Co2Mn (P-3m1), (0001) face, 6.0 Å film; WC (remark: doubtful); N(EF) 1.497 states/eV per atom
FeB-type titanium monosilicide (Pnma); LDA; N(EF) 0.263 states/eV per atom
La3PTe2 (I4/mmm); PBE+D3; N(EF) 0.318 states/eV per atom
rhodium (Fm-3m), (111) face, 4.4 Å film; GGA-PBE; N(EF) 1.887 states/eV per atom
Se4SnTa (P2/m); LDA; N(EF) 0.509 states/eV per atom
FeMnP2Te6 (R3); rVV10 (remark: doubtful); N(EF) 0.852 states/eV per atom; spin polarization near the Fermi level -24.68 %; maximum site-projected spin moment 2.752 μ_B
fcc nickel, (001) face, 5.3 Å film; WC (remark: doubtful); N(EF) 1.710 states/eV per atom
CuI6Ni2 (C2/m); r2SCAN+rVV10 (remark: not the ground state); N(EF) 0.603 states/eV per atom; spin polarization near the Fermi level 5.53 %; maximum site-projected spin moment 1.366 μ_B
S2Se2SnTi (Cm), nanosheet, 1 layer; PBE+D3(BJ); N(EF) 0.192 states/eV per atom
BaGe2Sn (Cmcm), (001) face, 10.4 Å film; WC; N(EF) 0.189 states/eV per atom
TaSi2 (I4/mmm), (001) surface, 12.3 Å film; BLYP; N(EF) 0.345 states/eV per atom
Ru2ScTa (Fm-3m), (110) face, 11.1 Å film; GGA-PBEsol; N(EF) 0.751 states/eV per atom
SbGaSe2Te (R3m); PBE+D3(BJ); N(EF) 0.145 states/eV per atom
Cu5Pt (C2/m); GGA-PBE; N(EF) 0.359 states/eV per atom
GeNiPtSi (Pmn21), (010) face, 10.8 Å film; GGA-PBE; N(EF) 0.348 states/eV per atom
CoPdSi2 (P21), (001) face, 4.6 Å film; r²SCAN; N(EF) 0.346 states/eV per atom
S4VW (Pmmn), nanosheet, 1 layer; rev-vdW-DF2; N(EF) 0.475 states/eV per atom
CaF2-type nickel disilicide, (111) face, 6.2 Å film; LDA; N(EF) 0.580 states/eV per atom
FeTi2S2Se2 (C2/m); r²SCAN; N(EF) 0.632 states/eV per atom
PtNiSi2 (Pmc21), (010) surface, 17.6 Å film; GGA-PBEsol; N(EF) 0.491 states/eV per atom
Co2Ru (P-3m1), (0001) face, 12.2 Å film; GGA-PBEsol (remark: not the ground state; doubtful); N(EF) 1.576 states/eV per atom; spin polarization near the Fermi level -34.38 %
HfTiGe2 (P21/m); r2SCAN+SOC; N(EF) 0.174 states/eV per atom
CaHfSi2 (Amm2), (010) face, 6.0 Å film; LDA; N(EF) 0.842 states/eV per atom
Nb2O8VW (Cmm2), (010) face, 3.4 Å film; GGA-PBEsol (remark: not the ground state); N(EF) 0.404 states/eV per atom; spin polarization near the Fermi level 47.22 %; maximum site-projected spin moment 1.769 μ_B